## Ir6NbTi5 [Immm], neutral Ir vacancy (next to 5 Ir, 2 Nb and 6 Ti), simulation box of 24 atoms
MVS results
electronic DOS in a window of about ±0.4 eV centered on the Fermi energy: 0.654 states/eV per atom

## PdTa [P4/nmm], Ca dopant on a Ta site, 1/16 substitution
GAM results
electronic DOS in a window of about ±0.4 eV centered on the Fermi energy: 0.544 states/eV per atom

## L12 Co3Ta
MS1 results
electronic DOS in a window of about ±0.4 eV centered on the Fermi energy: 0.612 states/eV per atom

## Ru5Rh7 [P2/m], neutral Ru vacancy (next to 6 Rh and 6 Ru), 24-atom cell
HISS results
electronic DOS in a window of about ±0.4 eV centered on the Fermi energy: 0.798 states/eV per atom

## Ti4TaAl2C3 [R3m], Cl substituting for C (site 3 of 3), 1 in 12
r2SCAN results
electronic DOS in a window of about ±0.4 eV centered on the Fermi energy: 0.359 states/eV per atom

## SnIr2Ba2Si [P4mm], neutral Ir vacancy, simulation box of 24 atoms
vdW-DF-C09 results
electronic DOS in a window of about ±0.4 eV centered on the Fermi energy: 0.590 states/eV per atom

## LiNbO3-type ReLiO3
r2SCAN+SOC results
electronic DOS in a window of about ±0.4 eV centered on the Fermi energy: 0.418 states/eV per atom

## Cu2AgSrSb2 [P-3m1], In dopant on a Sb site, 1/8 substitution
vdW-DF3-opt1 results
electronic DOS in a window of about ±0.4 eV centered on the Fermi energy: 0.360 states/eV per atom

## AgAu5Ba8 [I-4], neutral Ba vacancy (next to 3 Au), simulation box of 28 atoms
r2SCAN results
electronic DOS in a window of about ±0.4 eV centered on the Fermi energy: 0.750 states/eV per atom

## Al9PtMo2 [R3], Zn dopant on an Al site (site 3 of 5), 1/36 substitution
HSE06 results
electronic DOS in a window of about ±0.4 eV centered on the Fermi energy: 0.317 states/eV per atom

## SnRh6Mg5 [C2/m], neutral Rh vacancy (next to 6 Mg and 2 Sn), simulation box of 36 atoms
r2SCAN results
electronic DOS in a window of about ±0.4 eV centered on the Fermi energy: 0.420 states/eV per atom

## Au2Ti [I4/mmm], Fe dopant on an Au site, 1/18 substitution
r2SCAN results
remark: doubtful
electronic DOS in a window of about ±0.4 eV centered on the Fermi energy: 0.494 states/eV per atom
degree of spin polarisation around E_F: 7.76 %
net μ_spin per cell: 2.094 μB
maximum atom-resolved spin moment: 2.595 μB

## 2H-niobium(IV) selenide [P63/mmc], Sb dopant on a Nb site, 1/8 substitution
rMS-RPBEl results
electronic DOS in a window of about ±0.4 eV centered on the Fermi energy: 0.655 states/eV per atom

## NiAs-type aluminum monophosphide [P63/mmc]
rMS-RPBEl results
electronic DOS in a window of about ±0.4 eV centered on the Fermi energy: 0.154 states/eV per atom

## Co4FeSb4 [I4/m]
PBEsol results
electronic DOS in a window of about ±0.4 eV centered on the Fermi energy: 0.799 states/eV per atom
degree of spin polarisation around E_F: -22.95 %
maximum atom-resolved spin moment: 2.416 μB

## Mn4Fe3RuNi4Ga4 [P-43m]
r2SCAN results
electronic DOS in a window of about ±0.4 eV centered on the Fermi energy: 0.583 states/eV per atom
degree of spin polarisation around E_F: 52.56 %
maximum atom-resolved spin moment: 3.249 μB
μ_orb of the most magnetic element: 0.021 μB
mixing enthalpy with respect to F-43m MnRuNiGa and F-43m MnFeNiGa: -1.401 meV atom⁻¹

## Nb2ScBa3O9 [P-3m1], neutral Ba vacancy (site 2 of 2), simulation box of 45 atoms
r2SCAN results
remark: doubtful: the average over energy may be far from the value at the Fermi level itself, and can even change the other way
electronic DOS in a window of about ±0.4 eV centered on the Fermi energy: 0.156 states/eV per atom

## Al3AgTi [R3m], neutral Al vacancy (next to 3 Ag and 9 Al), simulation box of 35 atoms
r2SCAN results
electronic DOS in a window of about ±0.4 eV centered on the Fermi energy: 0.570 states/eV per atom

## CrRh2Ni5 [Pbam], neutral Rh-on-Ni antisite (site 1 of 3), 32-atom cell
HSEsol results
electronic DOS in a window of about ±0.4 eV centered on the Fermi energy: 0.803 states/eV per atom

## TcCs2Br4I2 [I4/mmm]
PBEsol results
remark: doubtful: a missing or small moment may come from starting with too little spin, or none
electronic DOS in a window of about ±0.4 eV centered on the Fermi energy: 0.853 states/eV per atom

## GaIn3P2Sb2 [Pm], Cd dopant on an In site (site 1 of 3), 1/12 substitution
HISS results
electronic DOS in a window of about ±0.4 eV centered on the Fermi energy: 0.109 states/eV per atom

## GaFe4Sc [F-43m], Co dopant on a Fe site, 1/16 substitution
HSE06 results
electronic DOS in a window of about ±0.4 eV centered on the Fermi energy: 0.396 states/eV per atom
degree of spin polarisation around E_F: -25.18 %
net μ_spin per cell: 41.76 μB
maximum atom-resolved spin moment: 3.057 μB

## HfY5P6 [C2/m]
BLYP results
electronic DOS in a window of about ±0.4 eV centered on the Fermi energy: 0.192 states/eV per atom

## MgAgZn2 [I4/mmm]
SOGGA results
electronic DOS in a window of about ±0.4 eV centered on the Fermi energy: 0.267 states/eV per atom